First-principles data

Formula; Symmetry; Method; Result
Ca3Ga11; Immm; r²SCAN; "shear modulus of elasticity 16 GPa; Young's modulus 44 GPa"
TiCl; Fm-3m; r²SCAN; volume per atom 18 Å³ per atom